Simulation summary

1. ZnInGaTe2Se2 (C2): r2SCAN+rVV10 Zn 3d PDOS per atom integrated over occupied states 10, DOS-weighted average of E − E_VBM over occupied Zn 3d states -6.80 eV, In 5s PDOS per atom integrated over occupied states 1.1, DOS-weighted average of E − E_VBM over occupied In 5s states -6.02 eV, In 5p PDOS per atom integrated over occupied states 1.7, Ga 4s PDOS per atom integrated over occupied states 1.1
2. Sr8In3 (P-1, No. 2): r²SCAN In 5s PDOS per atom integrated over occupied states 1.6, barycentre of the filled part of the In 5s band referenced to the Fermi energy -5.10 eV, In 5p PDOS per atom integrated over occupied states 3.8, barycentre of the filled part of the In 5p band referenced to the Fermi energy -0.97 eV
3. KCoCrF6 (P-1, No. 2): r2SCAN+U F 2p PDOS per atom integrated over occupied states 5.7, DOS-weighted average of E − E_VBM over occupied F 2p states -4.31 eV
4. anti-Ruddlesden-Popper Ba4Sb2O (I4/mmm, No. 139): r2SCAN+rVV10 Ba 5p PDOS per atom integrated over occupied states 5.9, DOS-weighted average of E − E_VBM over occupied Ba 5p states -13.34 eV, Sb 5s PDOS per atom integrated over occupied states 1.8, DOS-weighted average of E − E_VBM over occupied Sb 5s states -7.76 eV, Sb 5p PDOS per atom integrated over occupied states 4.9, DOS-weighted average of E − E_VBM over occupied Sb 5p states -0.95 eV
5. RbHgSnTe3 (Cmcm, No. 63): r2SCAN+rVV10 Rb 4p PDOS per atom integrated over occupied states 6.0, barycentre of the filled part of the Rb 4p band referenced to the Fermi energy -11.44 eV, Hg 5d PDOS per atom integrated over occupied states 10, barycentre of the filled part of the Hg 5d band referenced to the Fermi energy -7.04 eV, Sn 5s PDOS per atom integrated over occupied states 1.7, barycentre of the filled part of the Sn 5s band referenced to the Fermi energy -6.54 eV
6. NaAcMo2O8 (I-4, No. 82): r²SCAN O 2p PDOS per atom integrated over occupied states 4.8, DOS-weighted average of E − E_VBM over occupied O 2p states -1.80 eV
7. LuPd3 (Pm-3m, No. 221): r²SCAN Lu 5d PDOS per atom integrated over occupied states 2.0, barycentre of the filled part of the Lu 5d band referenced to the Fermi energy -2.78 eV, Lu 4f PDOS per atom integrated over occupied states 14, barycentre of the filled part of the Lu 4f band referenced to the Fermi energy -4.20 eV, Pd 4d PDOS per atom integrated over occupied states 9.3, barycentre of the filled part of the Pd 4d band referenced to the Fermi energy -2.54 eV
8. K4CaNp3O12 (Im-3m, No. 229): r2SCAN+U K 3p PDOS per atom integrated over occupied states 6.0, DOS-weighted average of E − E_VBM over occupied K 3p states -11.73 eV, Np 6d PDOS per atom integrated over occupied states 1.7, DOS-weighted average of E − E_VBM over occupied Np 6d states -2.98 eV, Np 5f PDOS per atom integrated over occupied states 3.6, DOS-weighted average of E − E_VBM over occupied Np 5f states -1.25 eV
9. LaTiIr2Ga (I-4m2, No. 119): r²SCAN Ir 5d PDOS per atom integrated over occupied states 8.0, barycentre of the filled part of the Ir 5d band referenced to the Fermi energy -3.06 eV, Ga 4s PDOS per atom integrated over occupied states 1.2, barycentre of the filled part of the Ga 4s band referenced to the Fermi energy -7.32 eV, Ga 4p PDOS per atom integrated over occupied states 2.2, barycentre of the filled part of the Ga 4p band referenced to the Fermi energy -3.55 eV
10. KNa2NiO2 (I4/mmm, No. 139): r²SCAN K 3p PDOS per atom integrated over occupied states 6.0, DOS-weighted average of E − E_VBM over occupied K 3p states -15.35 eV, Ni 3d PDOS per atom integrated over occupied states 8.5, DOS-weighted average of E − E_VBM over occupied Ni 3d states -2.04 eV, O 2p PDOS per atom integrated over occupied states 5.2, DOS-weighted average of E − E_VBM over occupied O 2p states -3.68 eV
11. Co2(AsO4)Cl (P21/m, No. 11): r2SCAN+U O 2p PDOS per atom integrated over occupied states 5.1, DOS-weighted average of E − E_VBM over occupied O 2p states -3.11 eV, Cl 3p PDOS per atom integrated over occupied states 5.6, DOS-weighted average of E − E_VBM over occupied Cl 3p states -2.76 eV
12. Cs2Rb3AuP2 (P63/mmc, No. 194): r2SCAN+rVV10 P 3p PDOS per atom integrated over occupied states 4.6, DOS-weighted average of E − E_VBM over occupied P 3p states -1.20 eV
13. CeFeSb2 (C2/m, No. 12): r²SCAN Ce 5d PDOS per atom integrated over occupied states 2.3, barycentre of the filled part of the Ce 5d band referenced to the Fermi energy -2.60 eV, Ce 4f PDOS per atom integrated over occupied states 1.2, barycentre of the filled part of the Ce 4f band referenced to the Fermi energy -0.34 eV, Fe 3d PDOS per atom integrated over occupied states 6.7, barycentre of the filled part of the Fe 3d band referenced to the Fermi energy -2.83 eV
14. BiPaV2O8 (I-4m2, No. 119): r²SCAN Bi 6s PDOS per atom integrated over occupied states 1.8, barycentre of the filled part of the Bi 6s band referenced to the Fermi energy -10.16 eV, Bi 6p PDOS per atom integrated over occupied states 1.1, barycentre of the filled part of the Bi 6p band referenced to the Fermi energy -6.99 eV, Pa 6d PDOS per atom integrated over occupied states 1.5, barycentre of the filled part of the Pa 6d band referenced to the Fermi energy -6.11 eV
15. Li2PbTiO4 (Pmn21): r²SCAN O 2p PDOS per atom integrated over occupied states 5.0, DOS-weighted average of E − E_VBM over occupied O 2p states -2.23 eV
16. Ba2AgIrO6 (Fm-3m): r²SCAN O 2p PDOS per atom integrated over occupied states 5.0, barycentre of the filled part of the O 2p band referenced to the Fermi energy -2.75 eV